According to r²SCAN, the (101) facet of Ba<sub>2</sub>MgTe<sub>3</sub> (barium magnesium telluride) [Pnma] has a γ<sub>surf</sub> of 0.38 J/m^2. At the r²SCAN level, a (010)-oriented As<sub>2</sub>BeSi surface [Pna2<sub>1</sub>] shows a γ<sub>surf</sub> of 0.79 J/m^2. According to r2SCAN+rVV10, the (10-12) facet of La<sub>5</sub>Sn<sub>3</sub>Se (lanthanum tin selenide) [P6<sub>3</sub>/mcm] has a γ<sub>surf</sub> of 1.05 J/m^2. According to r²SCAN, the (0001) surface of Sr4Y6Si6O25 [P-6] has a γ<sub>surf</sub> of 0.81 J/m^2. According to r2SCAN+rVV10, the (102) surface of InGa4As5 [P21] has a γ<sub>surf</sub> of 0.71 J/m^2. At the r²SCAN level, Sc7LuLa8SbAsSe12S8Br2 (10-1) [No. 1] shows a γ<sub>surf</sub> of 0.63 J/m^2. According to r²SCAN, the (10-11) surface of Bi6Sc5IrTe6O36 [P321] (remark: may be polar) has a γ<sub>surf</sub> of 1.03 J/m^2. According to r²SCAN, a (11-2)-oriented Cu<sub>2</sub>MgSSe<sub>3</sub>Si surface [Cm] has a γ<sub>surf</sub> of 0.50 J/m^2. At the r²SCAN level, a (010)-oriented CaLi<sub>2</sub>N<sub>6</sub>Na<sub>2</sub>Si<sub>2</sub>Sr<sub>2</sub> surface [Cm] shows a γ<sub>surf</sub> of 0.80 J/m^2. According to PBEsol, the (021) surface of Os2GeSi2 [Pbcn] has a γ<sub>surf</sub> of 2.13 J/m^2. According to r²SCAN, the (011) surface of Ag2BiBr2F3 [P-1] has a γ<sub>surf</sub> of 0.19 J/m^2. At the r²SCAN level, the (100) facet of TlReO<sub>3</sub> (thallium rhenium oxide) [C2/c] shows a γ<sub>surf</sub> of 0.06 J/m^2. According to r²SCAN, the (001) facet of BaZnH<sub>4</sub> (barium zinc hydride) [Pnma] has a γ<sub>surf</sub> of 0.35 J/m^2. According to r2SCAN+rVV10, the (010) surface of CdAlSbTe [Pmn21] has a γ<sub>surf</sub> of 0.35 J/m^2. According to r²SCAN, a (321)-oriented intermetallic FeCo<sub>3</sub>Ga<sub>4</sub> surface [Im-3m] has a γ<sub>surf</sub> of 1.77 J/m^2. According to r²SCAN, the (10-11) facet of LaPd<sub>4</sub>B (lanthanum palladium boride) [P6/mmm] has a γ<sub>surf</sub> of 1.43 J/m^2.